First-principles data

HfNbAs (P4/nmm) by AM05 => density of states within about 0.2 eV of the Fermi level 0.562 states/eV per atom
NiAs-type ScTe, -1% uniaxial strain along [1-100] by v2-sregTM => density of states within about 0.2 eV of the Fermi level 0.810 states/eV per atom, mean Fermi velocity 2.972 10⁵ m/s
NbGe2 (I4/mmm) by optB88-vdW => density of states within about 0.2 eV of the Fermi level 0.344 states/eV per atom, mean Fermi velocity 6.543 10⁵ m/s, shear modulus (Hill average) 98.74 GPa, Young's modulus (Hill average) 233.6 GPa, elastic constant C11 200.1 GPa, elastic constant C12 101.3 GPa
perovskite Ti3AlC, +1.5% uniaxial strain along [110] by r²SCAN => density of states within about 0.2 eV of the Fermi level 0.580 states/eV per atom, energy relative to the unstrained cell 2.433 meV/atom, uniaxial stress, positive in tension 3.574 GPa
MnFe2Ni (R-3m) by PBEsol (remark: doubtful) => density of states within about 0.2 eV of the Fermi level 1.291 states/eV per atom, mean Fermi velocity 2.922 10⁵ m/s, spin polarisation near the Fermi level -8.53 %, largest spin moment on one atom 1.368 μB
delta-AuSn (P63/mmc) by r²SCAN => density of states within about 0.2 eV of the Fermi level 0.311 states/eV per atom, mean Fermi velocity 11.88 10⁵ m/s
MoNi3 (R-3m) by HSE06 (remark: doubtful: the cell isn't fully relaxed) => density of states within about 0.2 eV of the Fermi level 0.589 states/eV per atom, spin polarisation near the Fermi level -25.19 %, largest spin moment on one atom 0.942 μB
NiAl2 (I4/mcm) by WC => density of states within about 0.2 eV of the Fermi level 0.404 states/eV per atom
Sr2CuZn (R3m), +3.6% uniaxial strain along [11-20] by HSE06 => density of states within about 0.2 eV of the Fermi level 0.604 states/eV per atom, mean Fermi velocity 5.729 10⁵ m/s
HfGe2 (Fddd) by PBEsol => density of states within about 0.2 eV of the Fermi level 0.321 states/eV per atom
AgZrPd2 (P4/mmm) by PBEsol => density of states within about 0.2 eV of the Fermi level 0.362 states/eV per atom, mean Fermi velocity 5.516 10⁵ m/s, shear modulus (Hill average) 50.92 GPa, Young's modulus (Hill average) 138.2 GPa, elastic constant C11 198.9 GPa, elastic constant C12 172.0 GPa
MnP-type PdSn by HSE06 => density of states within about 0.2 eV of the Fermi level 0.218 states/eV per atom
VO2 (P63mc) by rVV10+SOC => density of states within about 0.2 eV of the Fermi level 0.685 states/eV per atom, largest spin moment on one atom 0.972 μB, largest orbital moment on one atom, in size 0.008 μB
Lu2PbBr2 (R-3m), on the lattice of Lu2PbCl2 by rVV10 => density of states within about 0.2 eV of the Fermi level 0.233 states/eV per atom
NbRuIrCo (Pmmm), -0.8% biaxial strain in the (001) plane by HSE03+SOC => density of states within about 0.2 eV of the Fermi level 0.517 states/eV per atom, mean Fermi velocity 5.395 10⁵ m/s, energy relative to the unstrained cell 2.868 meV/atom, mean in-plane stress, positive in tension -4.295 GPa
PdNiSn4 (P4/mmm), at 4 GPa by HSEsol => density of states within about 0.2 eV of the Fermi level 0.301 states/eV per atom